DFT results

Rb$_2$KCu$_3$P$_2$ (R$\bar{3}$m) by PET-OMAD-S (machine-learned potential) -> elastic stiffness coefficient c$_{44}$ 10.58 GPa, Γ-point frequency of the computational cell's topmost phonon branch 366.5 cm⁻¹, ν$_H$ 0.366, longitudinal sound velocity v$_l$ (polycrystalline) 2.972 km/s, transverse sound velocity v$_t$ of the polycrystalline aggregate 1.367 km/s, Θ$_D$ (elastic) 158.1 K
(0 0 1) ScIrAl$_2$ surface (Cmcm), thickness t = 10.5 Å by SevenNet-0 (machine-learned potential) -> E$_{surf}$ 1.3 J/m^2
(1 0 0) MnBiS$_2$Br surface (C2/m), thickness t = 18.7 Å by DFT (r2SCAN) (remark: not the ground state) -> VBM depth below vacuum 4.3 eV
Rb2Na2ThO4 (C2/m), Ba substituting for Na, 1 in 6 by DFT (r2SCAN) -> lattice parameter along the a axis 13.36 Å, unit cell dimension b 3.740 Å, unit cell dimension c 9.263 Å, mean dopant–neighbour distance over the 4 closest atoms 2.518 Å, per-atom volume change ΔV/V$_0$ 5.959 %
(1 0 0) Ca$_5$S$_4$Se surface (C2/m), thickness t = 11.6 Å by DFT (r2SCAN) -> VBM depth below vacuum 3.8 eV
L12 Pd$_3$Sn, molybdenum incorporated on the tin sublattice (MoSn), 1 out of 8 by PET-OMat-S (machine-learned potential) -> substitution energy 2.1 eV
(0 0 1) Ti$_8$In surface (I4/mmm), thickness t = 3.9 Å by r2SCAN+rVV10 -> E$_{surf}$ 1.9 J/m^2
(0 1 0) rubidium hydrosulfide surface (P2$_1$/m), thickness t = 15.1 Å by hybrid DFT (HSE06) -> E$_{surf}$ 0.2 J/m^2